1. a single Co adatom on bare monoclinic WO3(001), unreacted with the surface: r²SCAN+rVV10 (remark: this method missed its lab check; may include a change of the surface itself; an atom lies within the surface) adatom adsorption energy vs. free atom, sign chosen so that positive means bound 4.23 eV